With PBEsol, we obtain for RuRb2ClBr5 (I4mm) (on the lattice of Cs2RuClBr5) a density of electronic states g(E) within roughly 0.2 eV on either side of the Fermi level of 0.671 states/eV per atom, a spin polarization near the Fermi level of -99.92 % and a maximum local spin moment of 1.309 μ_B.